Simulation summary

When Si₂N₃H (space group Cmc2₁) is calculated with r2SCAN meta-GGA, the electron density of states mass is 0.46 m_e, the effective density of conduction states at 300 K is 7.9e+18 per cm³, the distance to the next conduction band is 0.36 eV, the hole mass is 2.2 m_e, the hole density of states mass is 5.9 m_e and the effective density of valence states at 300 K is 3.6e+20 per cm³.

We ran r²SCAN+rVV10 on Fr₂AgAuCl₆ (space group I4/mmm) and found that its electron density of states mass is 2.6 m_e, its effective density of conduction states at 300 K is 1e+20 per cm³, its distance to the next conduction band is 3.34 eV, its hole mass is 0.49 m_e, its hole density of states mass is 1.4 m_e and its effective density of valence states at 300 K is 4e+19 per cm³.

We ran r²SCAN+rVV10 on CsNaCeS3 (space group P21/m) and found that its electron density of states mass is 27 m_e, its effective density of conduction states at 300 K is 3.5e+21 per cm³, its distance to the next conduction band is 0.00 eV, its hole mass is 4.0 m_e, its hole density of states mass is 3.5 m_e and its effective density of valence states at 300 K is 1.6e+20 per cm³.

When Ag₂SeO₄ (space group Fddd) is calculated with r2SCAN meta-GGA, the electron density of states mass is 0.36 m_e, the effective density of conduction states at 300 K is 5.5e+18 per cm³, the distance to the next conduction band is 3.64 eV, the hole mass is 4.0 m_e, the hole density of states mass is 8.4 m_e and the effective density of valence states at 300 K is 6.2e+20 per cm³.

We ran r²SCAN+rVV10 on CaAg₃Cl₆ (space group P1̄) and found that its electron density of states mass is 8.4 m_e, its effective density of conduction states at 300 K is 6.1e+20 per cm³, its distance to the next conduction band of its spin is 3.39 eV, its hole mass is 7.0 m_e, its hole density of states mass is 7.0 m_e and its effective density of valence states at 300 K is 4.6e+20 per cm³.

When Cs₂RbGdF₆ (space group Fm3̄m) is calculated with r2SCAN meta-GGA, the electron density of states mass is 0.34 m_e, the effective density of conduction states at 300 K is 5e+18 per cm³, the distance to the next conduction band of its spin is 0.15 eV, the distance to the conduction bottom of the other spin is 0.06 eV, the hole mass is 7.3 m_e and the hole density of states mass is 27 m_e.

We ran r²SCAN+U on monoclinic Fe₂(SO₄)₃ and found that its electron density of states mass is 18 m_e, its effective density of conduction states at 300 K is 1.9e+21 per cm³, its distance to the next conduction band of its spin is 0.00 eV, its distance to the conduction bottom of the other spin is 0.04 eV, its hole mass is 14 m_e and its hole density of states mass is 10 m_e.

We ran r²SCAN+rVV10 on Ag₂WS₄ (space group P4̄2m) and found that its electron density of states mass is 2.1 m_e, its effective density of conduction states at 300 K is 7.4e+19 per cm³, its distance to the next conduction band is 0.28 eV, its hole mass is 0.79 m_e, its hole density of states mass is 0.97 m_e and its effective density of valence states at 300 K is 2.4e+19 per cm³.

We ran r²SCAN+rVV10 on RbTlGeI₄ (space group I4mm) and found that its electron density of states mass is 0.73 m_e, its effective density of conduction states at 300 K is 1.5e+19 per cm³, its distance to the next conduction band is 0.00 eV, its hole mass is 0.11 m_e, its hole density of states mass is 0.42 m_e and its effective density of valence states at 300 K is 6.8e+18 per cm³.

We ran r2SCAN meta-GGA on YbAgF₄ (space group I4/mcm) and found that its electron density of states mass is 48 m_e, its effective density of conduction states at 300 K is 8.4e+21 per cm³, its distance to the next conduction band of its spin is 2.46 eV, its hole mass is 7.9 m_e, its hole density of states mass is 20 m_e and its effective density of valence states at 300 K is 2.2e+21 per cm³.

We ran r2SCAN meta-GGA on SrCuPdF₆ (space group P312) and found that its electron density of states mass is 15 m_e, its effective density of conduction states at 300 K is 1.4e+21 per cm³, its distance to the next conduction band of its spin is 0.57 eV, its hole density of states mass is 27 m_e, its effective density of valence states at 300 K is 3.6e+21 per cm³ and its distance to the next valence band of its spin is 0.50 eV.

When NaBaUCl6 (space group P-31c) is calculated with r²SCAN+U, the electron density of states mass is 6.1 m_e, the effective density of conduction states at 300 K is 3.7e+20 per cm³, the distance to the next conduction band of its spin is 0.00 eV, the distance to the conduction bottom of the other spin is 0.45 eV, the hole density of states mass is 38 m_e and the effective density of valence states at 300 K is 5.9e+21 per cm³.

When Na₂InUBr₈ (space group P2/m) is calculated with r²SCAN+U, the electron density of states mass is 0.44 m_e, the effective density of conduction states at 300 K is 7.4e+18 per cm³, the distance to the next conduction band of its spin is 1.93 eV, the distance to the conduction bottom of the other spin is 0.10 eV, the hole density of states mass is 20 m_e and the effective density of valence states at 300 K is 2.3e+21 per cm³.

When K₄Ce₃ScS₈ (space group R3̄m) is calculated with r²SCAN+rVV10, the electron density of states mass is 0.59 m_e, the effective density of conduction states at 300 K is 1.1e+19 per cm³, the distance to the next conduction band of its spin is 0.11 eV, the distance to the conduction bottom of the other spin is 0.04 eV, the hole density of states mass is 17 m_e and the effective density of valence states at 300 K is 1.8e+21 per cm³.

When Ba₂Se₃ (space group I4₁md) is calculated with r²SCAN+rVV10, the electron density of states mass is 3.4 m_e, the effective density of conduction states at 300 K is 1.6e+20 per cm³, the distance to the next conduction band is 0.00 eV, the hole mass is 1.2 m_e, the hole density of states mass is 3.7 m_e and the effective density of valence states at 300 K is 1.8e+20 per cm³.

We ran r2SCAN meta-GGA on Tl4CaPu3O12 (space group Im-3m) and found that its electron density of states mass is 6.7 m_e, its effective density of conduction states at 300 K is 4.4e+20 per cm³, its distance to the next conduction band of its spin is 0.00 eV, its distance to the conduction bottom of the other spin is 1.09 eV, its hole mass is 1.5 m_e and its hole density of states mass is 1.4 m_e.

We ran r²SCAN+U on BaMgVF7 (space group P21/c) and found that its electron density of states mass is 30 m_e, its effective density of conduction states at 300 K is 4.1e+21 per cm³, its distance to the next conduction band of its spin is 0.00 eV, its distance to the conduction bottom of the other spin is 1.25 eV, its hole density of states mass is 26 m_e and its effective density of valence states at 300 K is 3.2e+21 per cm³.

When Rb₃VS₄ (space group Pnma) is calculated with r²SCAN+rVV10, the electron density of states mass is 2.9 m_e, the effective density of conduction states at 300 K is 1.2e+20 per cm³, the distance to the next conduction band is 0.02 eV, the hole mass is 4.0 m_e, the hole density of states mass is 3.6 m_e and the effective density of valence states at 300 K is 1.7e+20 per cm³.

We ran r²SCAN+rVV10 on C₄H₉NO₄S (space group Pc) and found that its electron density of states mass is 3.0 m_e, its effective density of conduction states at 300 K is 1.3e+20 per cm³, its distance to the next conduction band is 0.15 eV, its hole mass is 2.5 m_e, its hole density of states mass is 2.5 m_e and its effective density of valence states at 300 K is 1e+20 per cm³.

We ran r²SCAN+U on Sr2La2MgMnO8 (space group P4/mmm) and found that its electron density of states mass is 0.96 m_e, its effective density of conduction states at 300 K is 2.4e+19 per cm³, its distance to the next conduction band of its spin is 1.07 eV, its hole mass is 1.7 m_e, its hole density of states mass is 6.8 m_e and its effective density of valence states at 300 K is 4.4e+20 per cm³.

We ran r2SCAN meta-GGA on Li₂BaS₂ (space group I4/mmm) and found that its electron density of states mass is 1.2 m_e, its effective density of conduction states at 300 K is 3.5e+19 per cm³, its distance to the next conduction band is 0.57 eV, its hole mass is 1.0 m_e, its hole density of states mass is 1.3 m_e and its effective density of valence states at 300 K is 3.6e+19 per cm³.

We ran r²SCAN+rVV10 on BeIBr (space group Ima2) and found that its electron density of states mass is 1.3 m_e, its effective density of conduction states at 300 K is 3.8e+19 per cm³, its distance to the next conduction band is 0.24 eV, its hole mass is 4.4 m_e, its hole density of states mass is 7.1 m_e and its effective density of valence states at 300 K is 4.7e+20 per cm³.

When Li₃MgNi₃O₈ (space group P1) is calculated with r²SCAN+U, the electron density of states mass is 2.7 m_e, the effective density of conduction states at 300 K is 1.1e+20 per cm³, the distance to the next conduction band of its spin is 0.47 eV, the distance to the conduction bottom of the other spin is 0.31 eV, the hole mass is 2.3 m_e and the hole density of states mass is 3.0 m_e.

When LiTlThS3 (space group Cmcm) is calculated with r²SCAN+rVV10, the electron density of states mass is 2.0 m_e, the effective density of conduction states at 300 K is 7.1e+19 per cm³, the distance to the next conduction band is 0.00 eV, the hole mass is 0.75 m_e, the hole density of states mass is 0.70 m_e and the effective density of valence states at 300 K is 1.5e+19 per cm³.